Calculated properties

When a Zn atom occupying a Ni lattice site (Zn$_{Ni}$) in orthorhombic NiCuSn$_2$ [Pmma, #51] (substituted fraction x = 1/8) is calculated with r²SCAN+rVV10, the density of states within about 0.4 eV of the Fermi level is 0.435 states/eV per atom.

When CaMg3Al8 [P3m1] is calculated with HSE06, the density of states within about 0.4 eV of the Fermi level is 0.378 states/eV per atom.

When a neutral Ni monovacancy (V$_{Ni}$) in tetragonal Pd$_2$Ni [I4/mmm, #139] (27 atoms per supercell) is calculated with r2SCAN, the density of states within about 0.4 eV of the Fermi level is 0.995 states/eV per atom, the spin polarisation near the Fermi level is -61.70 % and the largest spin moment on one atom is 1.127 μB.

We ran OFR2 on orthorhombic ZrRhAs [Pnma, #62] (remark: doubtful) and found that its density of states within about 0.4 eV of the Fermi level is 0.295 states/eV per atom.

We ran rev-vdW-DF2 on trigonal NbW$_3$S$_7$Se [P3m1, #156] and found that its density of states within about 0.4 eV of the Fermi level is 0.217 states/eV per atom.

We ran r2SCAN on a Mo atom occupying a Ti lattice site (Mo$_{Ti}$) in L12 TiAl$_3$ [Pm$\bar{3}$m, #221] (substituted fraction x = 1/8) and found that its density of states within about 0.4 eV of the Fermi level is 0.548 states/eV per atom.

We ran r2SCAN on Ti substituting for Al in Fe3Al [Fm-3m] (1 in 8) (remark: doubtful) and found that its density of states within about 0.4 eV of the Fermi level is 0.706 states/eV per atom, its spin polarisation near the Fermi level is -49.46 %, its net spin moment of the cell is 58.44 μB and its largest spin moment on one atom is 2.686 μB.

We ran PBEsol on a neutral Si monovacancy (V$_{Si}$) in tetragonal BaAuIn$_2$Si [I4mm, #107] (25 atoms per supercell) and found that its density of states within about 0.4 eV of the Fermi level is 0.434 states/eV per atom.

We ran HSE06 on a neutral Pt monovacancy (V$_{Pt}$) (12-fold site) in tetragonal Pt$_5$SnSb [P4/mmm, #123] (28 atoms per supercell) and found that its density of states within about 0.4 eV of the Fermi level is 0.267 states/eV per atom.

When the neutral Li interstitial (Li$_{i}$) in monoclinic Ca$_4$Ti$_4$O$_{11}$ [Pm, #6] (38 atoms per supercell) is calculated with r2SCAN, the density of states within about 0.4 eV of the Fermi level is 0.236 states/eV per atom, the spin polarisation near the Fermi level is 23.11 %, the net spin moment of the cell is 0.912 μB and the largest spin moment on one atom is 0.170 μB.

We ran r²SCAN-L on tetragonal ordered Mo$_{2.5}$W$_{0.5}$Si [P$\bar{4}$m2, #115] and found that its density of states within about 0.4 eV of the Fermi level is 0.485 states/eV per atom and its energy of mixing from Mo3Si and W3Si in the Pm-3n structure is -1.222 meV/atom.

When a Zn atom occupying a Cu lattice site (Zn$_{Cu}$) in monoclinic La$_2$Cu$_2$Ga [C2/m, #12] (substituted fraction x = 1/14) is calculated with r2SCAN, the density of states within about 0.4 eV of the Fermi level is 0.800 states/eV per atom.

We ran PBEsol on a neutral Zr vacancy (next to 2 C) in Zr6CO [R32] (32-atom cell) and found that its density of states within about 0.4 eV of the Fermi level is 0.854 states/eV per atom.

We ran HSE06 on tetragonal Mg$_5$CuZn$_4$ [P4/mmm, #123] and found that its density of states within about 0.4 eV of the Fermi level is 0.242 states/eV per atom.

When a neutral Si monovacancy (V$_{Si}$) (site 4 of 4) in triclinic Sn$_2$Si$_4$C$_3$Ge$_3$ [P1, #1] (24 atoms per supercell) is calculated with r2SCAN, the density of states within about 0.4 eV of the Fermi level is 0.160 states/eV per atom.

When a W atom occupying a Nb lattice site (W$_{Nb}$) in hexagonal Zr$_3$Nb$_2$MoN$_6$ [P$\bar{6}$m2, #187] (substituted fraction x = 1/8) is calculated with r2SCAN, the density of states within about 0.4 eV of the Fermi level is 0.422 states/eV per atom.